reactant complex of the gas-phase reaction Si(CH3)3(NHSi(CH3)3) + Si(NH2)4 → Si(CH3)3(NHSi(NH2)3) + Si(CH3)3(NH2), singlet; second reactant: a molecular model of an amino group; surface modeled: silicon nitride | ωB97X-D3(BJ) | S_rel (298 K, 1 bar, separated reactants as zero) -170.0 J/(mol K) | net Hirshfeld charge on the first reactant moiety -0.02 e